Computed values

BaPtP (P213), Rb substituting for Ba, 1 in 8 by DFT-r2SCAN → substitutional energy 1.61 eV
Ca2ZrTiO6 (C2/m) by DFT-PBE → electron effective mass m* 0.86 m₀
Li2TiWO6 (R3), Ta substitutional on W (TaW), site fraction 1/4 by LAK (remark: doubtful: it includes the strain energy of another functional's geometry) → substitutional energy -0.14 eV
tantalum disilicide, (0001)-oriented film, ≈9-Å-thick layer by PW91 → computed electronic band gap 0.00 eV
ZrCl2, sheet by DFT-PBEsol → cell length a 3.360 Å, mean nearest-neighbor separation 2.575 Å, out-of-plane distance between the outermost atoms 3.385 Å, average distance between Cl and its 3 nearest neighbours 2.575 Å
PdPtGeSi (Pmn21) by vdW-DF-cx (remark: doubtful: it includes the strain energy of another functional's geometry) → alloy formation enthalpy from the Pmn21 parent compounds Pt2GeSi and Pd2GeSi -4.004 meV atom⁻¹
Zr5AgSb3 (P63/mcm), Hf substitutional on Zr (HfZr) (14-fold site), dopant: Hf, 10% by DFT-PBE → D(E) averaged from about 0.4 eV below to about 0.4 eV above EF 0.655 states/eV per atom
KYS2 (11-20) surface (R-3m), d_slab = 10.1 Å by DFT-HSE06 → computed direct gap Eg,dir 3.039 eV
MoGeSi (I4mm), (110) surface, 11.5 Å film by DFT (LDA) → work function Φ 4.60 eV
TaMo4 (010) surface (Fmmm), d_slab = 6.8 Å by PW91 → work function Φ 4.44 eV
MoReSn2S8 (Pmm2), neutral Re-on-Sn antisite (site 1 of 2), 24-atom cell by rev-vdW-DF2 → D(E) averaged from about 0.4 eV below to about 0.4 eV above EF 0.305 states/eV per atom
zinc-blende Si0.5Ge0.5 by PW91 → computed widest gap in the density of states around EF 0.632 eV, computed E_gap (HOMO-LUMO) 0.632 eV; vs expt.: Si0.5Ge0.5 (alloy, amorphous): optical gap = 1.43 eV (film, hydrogenated a-Si,Ge:H, about 50 at.% Ge, magnetron sputtered, Tauc plot)
Li6ZnCl8 (Fm-3m), neutral Cl-site vacancy (VCl) (6-fold site), 30-atom host supercell by DFT-PBEsol → computed E_gap (HOMO-LUMO) 0.019 eV
LaSnPb2 (P4/mmm) by vdW-DF (remark: doubtful: it includes the strain energy of another functional's geometry) → alloy formation enthalpy from the Pm-3m parent compounds LaSn3 and LaPb3 3.175 meV atom⁻¹
filled skutterudite LaFe4P12 by rev-vdW-DF2 (remark: doubtful) → D(E) averaged from about 0.4 eV below to about 0.4 eV above EF 0.297 states/eV per atom
CoNiAl2 (110) surface (P4/mmm), d_slab = 6.0 Å by SevenNet-l3i5 (machine-learned potential) → surface formation energy 1.61 J/m²
body-centered cubic niobium (111) surface, d_slab = 4.7 Å by DFT-r2SCAN (remark: doubtful: it includes the strain energy of another functional's geometry) → surface formation energy 2.50 J/m²; vs expt.: Nb (Im-3m): mean surface energy = 2.1 J/m² (high temperature, near melting point)
Ta2O5 (Cmmm), (010) surface, 13.0 Å film by PET-MAD-S 1.6 (machine-learned potential) → surface formation energy 0.77 J/m²
AgAu4In5 (Pm) by DFT-PBEsol → D(E) averaged from about 0.4 eV below to about 0.4 eV above EF 0.330 states/eV per atom
ordered SnS1.25Se0.75 (Cm), neutral S-site vacancy (VS) (site 2 of 4), 24-atom host supercell, chemical potentials taken from the elemental phases by PET-OMat-S (machine-learned potential) → formation enthalpy 1.34 eV
BaPbTi2O6 (I4mm), neutral interstitial Ba (Ba_i), 30-atom host supercell by DFT-PBEsol → largest displacement magnitude among host-lattice atoms 1.054 Å
zinc-blende ZnO (110) surface, d_slab = 6.5 Å by DFT-PBE → mean nearest-neighbor separation 1.929 Å, film thickness measured between the outermost atomic centers 4.927 Å, shortest nearest-neighbor distance 1.881 Å
ordered NbSe1.75Te0.25 (P3m1), neutral Se-site vacancy (VSe) (site 2 of 7), 36-atom host supercell, chemical potentials taken from the elemental phases by DFT-PBE (remark: doubtful: it includes the strain energy of another functional's geometry) → formation enthalpy 2.15 eV
H4SnN2F2 (C2/m) by DFT-r2SCAN (remark: doubtful) → hole effective mass (harmonic mean over directions) 0.974 m₀
FeB-type HfSi (Pnma), (100) surface, 6.9 Å film by DFT-PBE → mean nearest-neighbor separation 2.545 Å, film thickness measured between the outermost atomic centers 5.239 Å, shortest nearest-neighbor distance 2.435 Å
ScCu3In2O6 (C2/m), (010) surface, 9.8 Å film by r2SCAN+D3(BJ)-ATM → surface formation energy 1.20 J/m²
YAl4N5 (100) surface (C2/m), d_slab = 13.0 Å by DFT-PBEsol → surface formation energy 2.64 J/m²
sodium hydrosulfide, (100)-oriented film, film thickness ~11 Å, plane indexed on the ordered lattice by DFT (LDA) → E_vac − E_VBM 5.17 eV
CaMgO4 (P21/c) by HSE06@PBE → computed electronic band gap 5.78 eV
rutile hafnium oxide (001) surface, d_slab = 6.4 Å by revPBE → electron affinity χ 1.89 eV; vs expt.: HfO2 (phase not stated): electron affinity = 2.5 eV
zirconium diphosphide (010) surface (Pnma), d_slab = 7.0 Å by DFT-PBEsol → mean nearest-neighbor separation 2.437 Å, film thickness measured between the outermost atomic centers 5.504 Å, shortest nearest-neighbor distance 2.273 Å
ordered MgS0.5Se0.5 (P-4m2), As substitutional on Se (AsSe), site fraction 1/8 by DFT-PBEsol → substitutional energy 3.06 eV